silicon carbide (P-6m2) by DFT (PBEsol) => electron effective mass 0.39 electron masses; vs experiment: SiC (α, P63mc): electron mass 0.6 m_e (averaged effective mass)
yttrium indium aluminum nitride YInAlN3 (P3m1), -1% (0001) biaxial strain by WC => electron effective mass 0.43 electron masses
Al1 B7 N8 (Cmm2) by PBE+D3(BJ) (remark: doubtful) => electron effective mass 0.79 electron masses
HfGeSiO6 (P2) by DFT (PBEsol) => electron effective mass 0.64 electron masses